Calculated properties

Q: What does DFT-HSE06 give for S on Si's site with added H near the interface of SiO2 on Si0.75Ge0.25(001) strained to Si (within Si0.75Ge0.25, 3.9 Å from interface no. 1) (remark: one site in one model; shallow levels aren't counted)?
A: The thermodynamically stable charge state for E_F at the Si0.75Ge0.25 valence band maximum is 1 e and the charge state with the lowest formation energy for E_F at the CBM of Si0.75Ge0.25 is 0.00 e.